DFT results

formula	system	functional	remark	segregation energy from substitutional solution in the Al<sub>3</sub>Sc bulk (negative when the solute is bound) [eV]
Mo occupying an Al site at the coincidence-site-lattice Σ3 (112)[1-10] symmetric tilt boundary in L1_2 Al<sub>3</sub>Sc	substituting on the most open Al site, one solute atom per 1.64 nm²	DFT-r2SCAN	not checked against measurements	0.41